First-principles data

crystal	case	functional	remark	Ga 2p3/2 final-state shift vs. the substrate line [eV]
GaN(0001), with three F for every four top Ga atoms	surface Ga atom (bonded to 3 N and 2 F; 1.8 Å below the surface's top heavy atom; one of 3 alike)	r2SCAN ΔSCF on r2SCAN+rVV10 geometries	its lab check passed, but had no case like this; the slab has an unscreened polarization field	0.43